{"compound": "amorphous InGaZnO4", "system": "Zn atom (bonded to 4 O; 3.53 Å from the defect) at interstitial H (charge -1; as H on metal; nearest metals Zn at 1.6 Å, Ga at 1.7 Å, Zn at 3.0 Å, Zn at 3.2 Å and Ga at 3.3 Å)", "method": "LAK on r2SCAN geometries", "remark": "such values missed their lab check; a learned potential made the glass; usually not the lowest form at this charge", "quadrupole coupling C_Q of ⁶⁷Zn [MHz]": 35.3}